{"compound": "V-Fe-Al compound VFe2Al", "space_group": "Fm-3m", "method": "r2SCAN", "remark": "without LO-TO splitting", "highest Γ-point phonon frequency [1/cm]": 394}
{"compound": "Y6AuCd", "space_group": "Pm-3", "system": "at 6 GPa", "method": "PBEsol", "mean atomic volume [Å^3/atom]": 24.0}
{"compound": "VMoN2 (vanadium molybdenum nitride)", "space_group": "P-3m1", "method": "PBEsol", "mean atomic volume [Å^3/atom]": 9.1}
{"compound": "Sn3Ge8Si3", "space_group": "Cm", "system": "+2.25% uniaxial strain along [001], other dimensions held", "method": "SevenNet-0 (machine-learned potential)", "elastic strain energy [meV/atom]": 2.905, "axial stress under uniaxial loading (tensile positive) [GPa]": 1.621}
{"compound": "Pb4Sb2O", "space_group": "I4/mmm", "method": "PBEsol", "formation energy [eV atom⁻¹]": -0.24}
{"compound": "Co-Ag-Cu compound CoAgCu3", "space_group": "I4mm", "system": "+1.6% biaxial strain parallel to (001), zero out-of-plane strain", "method": "PET-OMat-S (machine-learned potential)", "elastic strain energy [meV/atom]": 5.706, "average in-plane stress (tensile positive) [GPa]": 4.256}
{"compound": "Nb-Mo compound NbMo", "space_group": "Cmmm", "method": "PBE", "mean atomic volume [Å^3/atom]": 16.8}
{"compound": "BaCaTi2O6 (barium calcium titanium oxide)", "space_group": "Amm2", "system": "+2% biaxial strain parallel to (001), zero out-of-plane strain", "method": "PBE", "calculated bandgap energy [eV]": 2.31}